crystal, space group, system, method, remark, result
PaSi, Cmcm, (021) surface, DFT (r2SCAN), -, work function 3.97 eV
"GaSb with 10^20.54 beryllium dopant atoms per cubic centimetre, synthesized at 700 °C with the anion share set to 1", -, -, VASP (PBEsol), "in holes, at the solubility limit", doping limit in cm⁻³ (log10) 20.56
"Si with 20% Ge, doped with 10^19.02 cm⁻³ Ga, grown at 700 °C", -, -, VASP (PBEsol with hybrid band edges), -, common logarithm of the number of holes per cubic centimeter 19.02; acceptor level above the valence band maximum 0.0361 eV; log10(compensating charge concentration [cm^-3]) 12.03; dopant supersaturation -0.114 eV
"GaAs with 10^19.3 zinc dopant atoms per cubic centimetre, synthesized at 900 °C with the anion share set to 1", -, -, VASP (PBEsol with hybrid band edges), "in holes, at the solubility limit", doping limit in cm⁻³ (log10) 19.94
LaAlF6, C2/m, -, r²SCAN+rVV10, -, mass per unit volume 4.95 g/cm³; energy above the lowest-energy combination of other phases 147 meV per atom; energy of cohesion 5.75 eV atom⁻¹
monoclinic LiBeN, No. 14, -, DFT (r2SCAN), -, total magnetic moment per atom 0.00 Bohr magnetons per atom
trigonal Mn₂OF₂, No. 164, -, r²SCAN+rVV10, -, total magnetic moment per atom 0.00 Bohr magnetons per atom
"SnS with 10^18.46 sodium dopant atoms per cubic centimetre, synthesized at 340 °C with the anion share set to 1", -, -, HSE (33% exact exchange) defect energies in mass action, -, common logarithm of the number of holes per cubic centimeter 18.57; dopant supersaturation -0.173 eV